Calculated properties

| compound | system | functional | remark | quadrupole coupling C_Q of ¹⁷O [MHz] | field-gradient asymmetry η |
|---|---|---|---|---|---|
| a-InGaZnO$_{4}$ (cooling rate 270 K/ps) | O atom (of a hydroxyl; neighbours Zn at 2.01 Å (which has 4 O), Zn at 2.06 Å (4 O), In at 2.34 Å (6 O); H at 0.968 Å; 0.97 Å from the defect) at interstitial H (charge -1; as a hydroxyl; nearest metals Zn at 2.6 Å, Zn at 2.7 Å, Zn at 2.8 Å, In at 2.9 Å and In at 3.3 Å) | DFT (r2SCAN) | such values missed their lab check; a learned potential made the glass; metals trap two of the electrons, and in HSE06 such forms are almost never as stable as charge +1; includes a lasting rearrangement of the glass | -6.64 | 0.50 |